{"formula": "hydroxylated α-cristobalite SiO2(101) (single silanols, 4.9 OH/nm²)", "case": "band of the torsion of OH bonded to Si (mixed with the bend of OH bonded to Hf; one mode per cell) at the reacting site after the step O-Hf(C5H5)2Cl* + H2O → O-Hf(C5H5)2(OH)* + HCl (earlier: HfCp2Cl2 binds at O-H and loses Cl as HCl), 1.6 nm² surface cell", "xc": "r2SCAN+rVV10", "remark": "not checked against measurements; the product may have lower forms", "out-of-plane IR intensity per cell [km/mol]": 0.1}